Compound, Space group, Case, Functional, Softest optical mode frequency at q = 0 (negative if unstable) [1/cm]
CdZnF4, "Cmmm, orthorhombic", at a pressure of 12 GPa, DFT (PBE), -96.12